Computed values

initially bare Al(110), then modified (added Cl: 4.4 per nm²), recoil ejection of Al from the surface, kick along the outward normal to the Al atom, which has 7 Al-Al and 2 Al-Cl bonds to the surface and lies 2.12 Å below the highest atom, 0.90 nm² cell at 0 K, one trajectory after a recoil of 10.26 eV / r2SCAN molecular dynamics / maximum force opposing ejection of the Al atom: 7.89 eV/Å / outward normal displacement of Al at peak force: 1.16 angstrom / polar ejection angle θ as the Al clears the surface: 5 deg / tangential kinetic energy of the aluminum atom as it breaks free of the surface: 0.00 eV / kinetic energy E_k of the slab as the aluminum atom comes free of the surface: 3.17 eV / maximum atomic displacement in the slab as the Al atom clears the surface: 2.82 angstrom